Within r²SCAN, Hf3Mo2C2N3 [R3m, No. 160] (at 5 GPa) is found to have a (V − V_0)/V_0 of -1.920 %.

NaCrSe2 [P-3m1, No. 164] (at 4.5 GPa) was studied in GGA-PBEsol, where its (V − V_0)/V_0 equals -6.968 %.

C12H12CrO6 [R3, No. 146] (at 0.5 GPa) was studied in r2SCAN+D3(BJ), where its (V − V_0)/V_0 equals -3.493 %.

HfTa3Nb3C7 [R3m, No. 160] (at 5 GPa) was studied in r²SCAN, where its (V − V_0)/V_0 equals -1.534 %.

Within HSE, Be8CoIrAl2 [P-4m2, No. 115] (at 3 GPa) is found to have a (V − V_0)/V_0 of -1.585 %.

Within r²SCAN, Co5CuAl4 [P4/mmm, No. 123] (at 2.5 GPa) is found to have a (V − V_0)/V_0 of -1.521 %.

Within r²SCAN, Sr4Hf3O10 [I4/mmm, No. 139] (at 5 GPa) is found to have a (V − V_0)/V_0 of -2.938 %.

Within r²SCAN, Pd2CuSn [P4/mmm] (at 6 GPa) is found to have a (V − V_0)/V_0 of -3.425 %.